{"formula": "hexagonal Ca5Pb3", "sg": "P63/mcm, No. 193", "case": "r2SCAN-optimized geometry", "xc": "LAK", "product ρλ of resistivity and mean free path (constant mean free path, along a) [×10⁻¹⁶ Ω m²]": 66.0, "product ρλ of resistivity and mean free path (constant mean free path, along c) [×10⁻¹⁶ Ω m²]": 17.3, "product ρλ of resistivity and mean free path (constant mean free path, from the conductivity's mean over directions) [×10⁻¹⁶ Ω m²]": 34.1}
{"formula": "P-doped Ge (Fd-3m, 3.12 at.% substitutional P, 1.4×10²¹ cm⁻³)", "case": "regularly spaced neutral dopants, constrained to the pristine r2SCAN cell, no SO coupling, CBM assigned to the L point", "xc": "HSE06 on r2SCAN geometries", "remark": "this method missed its lab check; the band edge that is followed isn't the host's outermost in this method", "computed change in the band gap on doping (between the host-like band edges) [eV]": -0.048}
{"formula": "free-standing pristine monolayer h-BN", "xc": "r2SCAN+rVV10", "highest filled level relative to the vacuum [eV]": -6.04, "lowest empty level relative to the vacuum [eV]": -0.84}
{"formula": "an adlayer of atomic C on Ru/Si-terminated CsCl-type RuSi(110)", "case": "0.97 nm² cell", "xc": "rev-vdW-DF2", "remark": "not checked against measurements; the surface itself rearranges; lies above a mixture of thinner and denser layers in rev-vdW-DF2", "mean formation energy per adsorbate (6.2 per nm², against CH4(g) and H2(g)) [eV]": 2.62, "mean formation energy per adsorbate (8.2 per nm², against CH4(g) and H2(g)) [eV]": 2.65, "mean formation energy per adsorbate (10.3 per nm², against CH4(g) and H2(g)) [eV]": 2.67, "mean formation energy per adsorbate (12.3 per nm², against CH4(g) and H2(g)) [eV]": 2.66}
{"formula": "the reaction TiH(NH2)Cl* → Ti(NH2)Cl* + H* on N/Ti-terminated TiN(100)", "xc": "harmonic transition-state theory on optB88-vdW//rev-vdW-DF2", "remark": "the same calculation in rev-vdW-DF2 missed its lab check on barriers", "log10 of the forward rate constant in s⁻¹ (200 °C)": 0.8, "log10 of the forward rate constant in s⁻¹ (300 °C)": 3.0, "log10 of the forward rate constant in s⁻¹ (400 °C)": 4.5, "log10 of the backward rate constant in s⁻¹ (300 °C, per site at unit coverages)": 9.8}
{"formula": "La3Os", "sg": "Pnma", "case": "r2SCAN structure, axes c < a < b", "xc": "DFT-HSE06", "ballistic conductance per area (across the (001) plane) [×10¹⁵ S/m²]": 0.180, "ballistic conductance per area (across the (100) plane) [×10¹⁵ S/m²]": 0.222, "ballistic conductance per area (across the (010) plane) [×10¹⁵ S/m²]": 0.240, "ballistic conductance per area (across the (110) plane) [×10¹⁵ S/m²]": 0.228, "ballistic conductance per area (across the (101) plane) [×10¹⁵ S/m²]": 0.208, "ballistic conductance per area (across the (011) plane) [×10¹⁵ S/m²]": 0.214}
{"formula": "gas-phase ion-pair formation e⁻ + Ga(Me-amd) → Ga⁺ + Me-amd⁻ + e⁻", "case": "Me-amd: N,N'-dimethylacetamidinato", "xc": "B2GP-PLYP-D3(BJ)//ωB97X-D3(BJ)", "remark": "not checked against measurements", "thermochemical threshold energy at 0 K [eV]": 8.00}
{"formula": "beta-Si3N4", "sg": "P63/m", "case": "As on N's site, charge +1, spin 1/2, on the N site with 3 Si at a mean 1.73 Å, about C3h symmetry, nucleus: N with 3 Si at 1.77 Å, 2.79 Å from the atom with the most spin, mean of 2 alike", "xc": "r2SCAN on HSE06 geometries", "remark": "this charge is never the stable one; in a test radical the isotropic part was over 25% off the all-electron value", "isotropic ¹⁴N hyperfine coupling a [MHz]": 22.2, "axial ¹⁴N hyperfine coupling b (A∥ = a + 2b) [MHz]": 6.43}